DFT results

formula & space group & system & functional & electronic density of states near the Fermi level (within about 0.2 eV) [states/eV per atom] \\
\hline
TiMoSe4 & Cm, monoclinic & sheet, 1 layer & r2SCAN+D3(BJ) & 0.534 \\